Calculated properties

Task: estimate the DFT (r2SCAN) result for tetragonal BePt4S5 in P4_2/m, No. 84.
Answer: G 32 GPa and modulus of elasticity 89 GPa

Q: What does hybrid DFT (HSE06) give for orthorhombic GaGe2Si4As in Pmm2, No. 25?
A: The computed band gap is 0.8 eV.

Q: What does r2SCAN+U give for trigonal Rh11VO18 in P3, No. 143 (remark: without LO-TO splitting)?
A: The highest optical phonon frequency at Γ is 625 cm^-1.

Task: estimate the r2SCAN+rVV10 result for stannite Cu2CdSiTe4 in I-42m, No. 121.
Answer: G 24 GPa and modulus of elasticity 62 GPa